DFT results

Si vacancy near the 4H-SiC/nitrided SiO₂ interface, polar faces, 3.2 Å into the 4H-SiC from interface 1, the Si face, (0001), of 4H-SiC against nitrided SiO2, at a site bonded to 4 C by HSE (remark: one site in one model; a metastable level; this method missed its lab check) -> defect level (-1/-2) above EV of 4H-SiC 2.10 eV, -1/-2 defect level measured down from the conduction-band bottom of 4H-SiC 1.03 eV, E(-1/-2) − EV, with EV of amorphous SiO₂ 4.63 eV, (-1/-2) charge transition level below the CBM of amorphous SiO₂ 2.85 eV